Simulation summary

crystal	system	method	energy of mixing from Ga3Se2S and Al3Se2S as such sheets [meV/atom]
AlGa2Se2S	sheet	GGA-PBE	2.354